{"formula": "Be15Cr6Cu8", "sg": "Fm-3m", "xc": "PBE", "length of lattice vector a [Å]": 10.40}
{"formula": "NiAs-type BaO", "xc": "PBEsol", "length of lattice vector a [Å]": 3.746, "c [Å]": 6.538, "density ρ [g/cm^3]": 6.410, "nearest-neighbor distance averaged over all atoms [Å]": 2.711, "experimental value": "BaO (Fm-3m): density 5.992 g/cm³"}